An Y substitutional on Ga in 3C-GaP (most stable configuration of each charge state) was studied in DFT-HSE06 (remark: not checked against measurements), where its principal value of the isotropic elastic dipole tensor, P, for q = 0 (positive = expansive) equals 10.7 eV.
A Fe substitutional on Ga in zinc-blende GaAs (F-43m) (most stable configuration of each charge state) was studied in DD-r2SCAN, where its principal value of the isotropic elastic dipole tensor, P, for q = 0 (positive = expansive) equals -0.1 eV.
Within DFT-r2SCAN, a Ti substitutional on Zr in cubic ZrN (remark: not checked against measurements) is found to have a one third of the trace of the isotropic elastic dipole tensor, Tr(P)/3 (positive if the defect expands the lattice) of -7.2 eV.